DFT results

formula	symmetry	case	method	remark	result
diamond(111) with complete H termination of the top C atoms, one H each	-	ordered monolayer of the alkyne C6H10 (C-H* + R-C≡CH → C-CH=CHR*, R = butyl)	optB88-vdW on rev-vdW-DF2 geometries	not checked against measurements; a small difference, which magnifies errors	reaction energy per added molecule (on going from 3.65 to 4.56 per nm², negative if favourable) -1.9 eV; reaction energy per added molecule (on going from 4.56 to 5.21 per nm², negative if favourable) -1.6 eV
α-AlF3(01-12) at its fivefold-coordinated site	-	ligand transfer F* + Zn(CH3)2 → CH3* + ZnF(CH3), which hands CH3 to a top Al atom (originally bonded to 5 F), simulation cell with a 1.92 nm² cross-section parallel to the surface	r2SCAN+rVV10	not checked against measurements	adsorption energy before reaction (negative if bound) -1.16 eV; reaction energy (from the separated reactants to the separated products) 1.71 eV; reaction energy (from the separated reactants to the adsorbed products, before desorption) -0.34 eV; desorption energy of the gaseous product 2.05 eV
Co(CO)4 adsorbed on Al/Co-terminated CoAl(110) precovered with 4.4 CH3 per nm²	-	0.91 nm² cell	RPBE//rev-vdW-DF2	the same calculation in rev-vdW-DF2 missed its lab check on clean surfaces; the layer rearranges into a higher form than its reference, and a lower one may exist; a pose with a barely broken bond is lower; an adsorbed state may be short-lived; it may split as it lands	adsorption energy (negative if bound) -1.50 eV; change in adsorption energy from the clean surface (positive if weaker) 0.91 eV
oxygen vacancy with an added fluorine atom near the interface of monoclinic HfO2(001) deposited on amorphous SiO2	-	d = 0.8 Å from interface 2 into m-HfO2	HISS	one site in one model; includes a wider rearrangement of the stack; not checked against measurements	binding energy (positive if bound) relative to a free F atom (charge -1 before and after) 6.61 eV; binding energy (positive if bound) relative to a free F atom (Fermi level at the CBM of monoclinic HfO2) 6.61 eV
bare β-Ga2O3(010)	-	C atom (in C4H10AlO; bonded to 3 H and Al) of reacted AlMe2(OiPr) (split into C4H10AlO (on Ga and O) and CH3 (on Ga)), coverage 0.73 per nm²	PBEsol ΔSCF on r2SCAN+rVV10 geometries	not checked against measurements; the surface is metastable, as it has a lower form; other products may be lower	core-level C 1s binding-energy shift (relative to C bonded to 3 H and Al in gaseous AlMe2(OiPr)) -0.88 eV
CHCHCHC + O → CCHCHC + OH reaction with all species adsorbed on Pt(111)	-	-	harmonic transition-state theory on r2SCAN+rVV10//rev-vdW-DF2	the same calculation in rev-vdW-DF2 missed its lab check on barriers	log10 of the forward rate constant in s⁻¹ (200 °C, per site at unit coverages) -0.7; log10 of the forward rate constant in s⁻¹ (300 °C, per site at unit coverages) 1.7; log10 of the forward rate constant in s⁻¹ (400 °C, per site at unit coverages) 3.3; log10 of the backward rate constant in s⁻¹ (300 °C, per site at unit coverages) -0.5
zinc-blende GaAs	F-43m	C on As's site next to a vacancy of As, charge +1, spin 1/2, about Cs symmetry, nucleus: As with 4 Ga at 2.45 to 2.48 Å, 2.45 Å from the atom with the most spin, mean of 2 alike	r2SCAN on HSE06 geometries	this charge is never the stable one	quadrupole coupling eQVzz/h of ⁷⁵As 27.6 MHz; net spin on the atom (in its Voronoi cell) 0.030 electrons
solid Hg(SiMe3)2	-	molecular crystal, space group Ccce, 4 formula units per primitive cell	rev-vdW-DF2	-	density 1.988 g/cm³; shortest lattice constant 8.937 Å; middle lattice constant 14.690 Å; longest lattice constant 17.662 Å